First-principles data

Within HSE06 (partly with r2SCAN force constants) + T-matrix and Boltzmann transport, Pt on C's site in 3C-SiC [F-43m] (charge +1, 1 unpaired electron, no free-carrier scattering) (remark: the same calculation in r2SCAN missed its lab check on dopants that give free carriers; the defect's scattering is probably a little low; leaves out scattering by the defect's spin or reorientation; from a small supercell, whose images affect the defect strongly) is found to have a lattice thermal conductivity at 300 K for a defect concentration of 1 × 10¹⁷ cm⁻³ of 537 W/mK, a lattice component of the thermal conductivity at 300 K with 1 × 10¹⁸ defects per cm³ of 510 W/mK, a k_L (300 K, defect conc. 1e19 cm⁻³) of 387 W/mK and a phonon thermal conductivity at 300 K and a defect density of 1 × 10²⁰ cm⁻³ of 156 W/mK.